| Crystal | Space group | System | Functional | Remark | Result |
|---|---|---|---|---|---|
| ScCaSe2 | #129 | neutral scandium antisite on the selenium site (ScSe) (next to 1 Ca and 5 Sc), 32-atom supercell, referenced to the pure elements | r2SCAN | - | ΔE_f 6.93 eV |
| Cd3MgSeTe3 | #156 | - | LDA | - | calculated E_g^dir 0.465 eV |
| CuPd2Fe | #123 | neutral interstitial oxygen atom (O_i), 32-atom simulation cell | PBEsol | - | density of electronic states g(E) within roughly 0.4 eV on either side of the Fermi level 0.683 states/eV per atom; spin polarisation near the Fermi level -41.15 %; cell spin magnetic moment 28.04 Bohr magnetons; largest on-site spin moment 2.984 Bohr magnetons |
| Al5Ga3PAs7 | #6 | - | PET-OMAD-S (machine-learned potential) | - | G_VRH 37.20 GPa; VRH-averaged elastic modulus E 94.33 GPa; Poisson's ratio (Voigt–Reuss–Hill average) 0.268; theoretical Vickers hardness (H_v, empirical model) 5.618 GPa |
| In3GaAl4Sb7As | Pm | - | LDA | doubtful: it includes the strain energy of another functional's geometry | energy relative to the composition-weighted average of In3GaAl4Sb8 and In3GaAl4As8 in their Pm forms 5.501 meV per atom |
| Al6AuPd5(001) surface | #10 | 13.0 Å thick | HSE06 | doubtful: it includes the strain energy of another functional's geometry | γ_surf 1.27 J/m2 |
| PtPd2Ge2(100) surface | #36 | 7.6 Å thick | HSE06 | - | calculated bandgap 0.00 eV |
| SnGeBi2Se5 | Cm | - | HISS+SOC | doubtful | hole eff. mass (directional harmonic avg.) 0.293 m₀ |
| GeSi5 | #187 | arsenic atom occupying a silicon lattice site (AsSi) (site 2 of 5), sublattice concentration 1/40 | HSE06 | doubtful | calculated largest energy gap near the Fermi level 0.296 eV; cell spin magnetic moment 0.500 Bohr magnetons; largest on-site spin moment 0.005 Bohr magnetons |
| Ga7PdY2 | #99 | neutral gallium monovacancy (VGa) (site 5 of 5), 30-atom supercell, referenced to the pure elements | HSE06 | doubtful: it includes the strain energy of another functional's geometry | ΔE_f -0.12 eV |
| SrSbO2Cl | #63 | - | LDA | - | frequency of the lowest Γ-point optical mode (negative values denote imaginary frequencies) 110.3 cm-1 |
| MgNi5As2 | C2/m | - | PET-OMat-S (machine-learned potential) | - | V/N 13.5 Å³/atom |